## P21/c monoclinic phase of Hf₀.₅Zr₀.₅O₂ with Ba dopants at 3.12% of cation sites and charge-neutralizing O vacancies at 1.56% of sites, in-plane cell vectors of the polar phase's (001) plane scaled by -3% biaxial strain, own orientation of lowest energy, one special quasi-random Zr₁₆Hf₁₅BaO₆₃ cell
DFT-PBEsol results
remark: not checked against measurements
relative energy with respect to the ferroelectric Pca2_1 film: -29.7 meV per formula unit

## clean (100) surface of germanium with buckled dimers in a p(2×2) arrangement, one impact of a neutral 50 eV Ar atom, normal impact on a slab at 0 K, aimed 0.1 Å away from the topmost Ge, with a top Ge atom 0.10 Å off the incident axis and another Ge, 1.6 Å deep, 1.87 Å off it, taken when the force acting on the projectile is strongest
r²SCAN+rVV10 on r²SCAN geometries results
remark: not checked against measurements; one trajectory, not a mean
P.E. w.r.t. the resting slab and a non-interacting projectile: 31.13 eV